Crystal  Space group  Case  Method  Remark  Isotropic ⁹³Nb hyperfine coupling a [MHz]
monoclinic hafnia  P2_1/c, No. 14  Si-for-Hf substitution paired with a Nb-for-Hf substitution, charge -1, spin 1, about C1 symmetry, nucleus: Nb with 7 O at 2.10 to 2.31 Å, part of the defect and with the most spin  r2SCAN on HSE06 geometries  transition-metal guests' couplings missed their lab check; much of the isotropic part may be the PAW potential's error; the PAW potential put a test molecule's isotropic part far off; the orbital term is left out, and may be large; in a test radical the isotropic part was over 25% off the all-electron value  -228